DFT results

Task: estimate the PBEsol result for a (110) slab of Sc4TiIr5 (P4/mmm) (t_film = 8.7 Å).
Answer: γ_surf 2.09 J/m²